Calculated properties

When an O atom (bonded to 2 In, 1 Ga and 1 Zn; to 1 In, 1 Ga and 1 Zn without the defect; 2.86 Å from the defect) at an O vacancy holding two H (charge 0; as two H on metals; the missing O was bonded to 2 Ga and 1 Zn; nearest metals Ga at 1.7 Å, Ga at 1.9 Å, Zn at 3.4 Å, In at 3.9 Å and Ga at 4.1 Å) in low-density amorphous InGaZnO<sub>4</sub> (5.24 g/cm³) is calculated with HSE06 on r2SCAN geometries (remark: such values missed their lab check; a learned potential made the glass), the ¹⁷O quadrupole coupling constant (C_Q) is 3.50 MHz.